Simulation summary

[r2SCAN+D4] Cs2NaBiCl6 (space group Fm-3m), Se substituting for Cl, 1 in 18: M_tot per cell = 1 μB, maximum site-projected spin moment = 0.692 μB
[r2SCAN-L] Zr2Cu2Si2AsP (space group No. 99), neutral Cu interstitial, 32-atom simulation cell: density of states within about 0.4 eV of the Fermi energy = 0.232 states/eV per atom
[BLYP] Pb4GeTe5 (space group No. 12), neutral Pb vacancy (site 2 of 2), 30-atom supercell, referenced to the pure elements (remark: doubtful: it includes the strain energy of another functional's geometry): E_form = 1.4 eV
[HISS] C2N2H5Cl (space group No. 36), two-dimensional structure, 3L (remark: doubtful): VBM depth below vacuum = 8.9 eV
[HSE06 hybrid DFT] Y3Rh2Au3, (10-10) film, about 12 Å thick (on the ordered crystal's own axes), with Pd for the outermost Rh (remark: doubtful): density of states within about 0.2 eV of the Fermi energy = 0.485 states/eV per atom
[vdW-DF2] Sc5Bi4Se(110) slab (space group No. 139), t_film = 11.7 Å: calculated band-gap energy = 0.0 eV
[r2SCAN meta-GGA] Sr3Mg2Au3Sn (space group No. 38): V/N = 26 A^3/atom
[r2SCAN meta-GGA] BaMgCu2(11-20) slab (space group No. 166), t_film = 9.0 Å: average nearest-neighbor distance ⟨dNN⟩ = 2.677 angstrom, slab thickness between the outermost nuclei = 7.172 angstrom, closest atom–atom distance = 2.480 angstrom